Formula	Symmetry	Functional	Remark	Result
PTaC2	P3m1	PET-MAD-S 1.6 (machine-learned potential)	doubtful: it relaxed to a cell whose proportions differ from the given one's by over 8%	minimum optical phonon frequency ω_min at the Γ point (imaginary modes negative) 48.65 1/cm
Sn5MgO6	P4mm	r²SCAN+rVV10	-	ΔE_f -1.62 eV per atom